## a free-standing (101) film of 6 cation layers cut from rutile (P42/mnm) TiO2, in-plane lattice relaxed, with areas as cut, bare
one-shot HSE06 on r2SCAN+rVV10 orbitals and geometries results
remark: not checked against measurements; these methods wrongly put other TiO2 phases below rutile
relative energy with respect to the bulk rutile phase (P42/mnm): 286.8 meV per cation